Simulation summary

| compound | symmetry | system | theory | remark | result | measured |
|---|---|---|---|---|---|---|
| wurtzite ZnSe | P63mc | -2.25% uniaxial strain along [1-100], other dimensions held | r²SCAN | - | mh* (harmonic average over directions) 0.353 mₑ; strain energy 3.914 meV atom⁻¹; σ (uniaxial, tension positive) -2.481 GPa | unstrained ZnSe (zincblende, F-43m): hole mass 0.6 m_e (300 K) |
| Hf2O8SiTi | No. 35 | under biaxial strain of -2% in the (001) plane | GLLB-SC | - | mh* (harmonic average over directions) 2.445 mₑ | - |
| MgO6Sn5 | No. 99 | +2% (001) biaxial strain, out-of-plane dimension fixed | rev-vdW-DF2 | - | mh* (harmonic average over directions) 1.484 mₑ; strain energy 6.930 meV atom⁻¹; average of the two in-plane principal stresses (tension taken as positive) 3.248 GPa | - |
| C2H4N4 | No. 14 | at 0.5 GPa | r2SCAN+D3(BJ) | - | mh* (harmonic average over directions) 4.872 mₑ | - |
| As2OS2 | No. 12 | - | DFT-LDA | doubtful | mh* (harmonic average over directions) 0.967 mₑ | - |
| FIrSe | No. 156 | - | SCAN+rVV10 | - | mh* (harmonic average over directions) 0.708 mₑ | - |
| LaNbO6Sn2 | No. 148 | - | LAK | - | mh* (harmonic average over directions) 0.697 mₑ | - |
| C6H10Cl4N4Pt | P-1 | at 2 GPa | rVV10 | doubtful | mh* (harmonic average over directions) 2.904 mₑ | - |